Q: What does r2SCAN+rVV10 give for the trigonal Sb2Te(0001)/hexagonal WS2(0001) interface?
A: The shortest distance across is 3.54 Å and the interface dipole is -0.18 eV.

Q: What does r2SCAN+rVV10 give for the rhombohedral Ti2O3(0001)/monoclinic As2Se3(010) interface?
A: The shortest distance across is 2.54 Å and the interface dipole is -0.84 eV.

Task: estimate the r2SCAN+rVV10 result for the cubic GaP(110)/trigonal GeO2(10-10) interface.
Answer: shortest distance across 1.79 Å and interface dipole -1.44 eV

Q: What does r2SCAN+rVV10 give for the tetragonal CoPt(100)/orthorhombic La3TaO7(001) interface?
A: The shortest distance across is 1.87 Å and the interface dipole is 1.05 eV.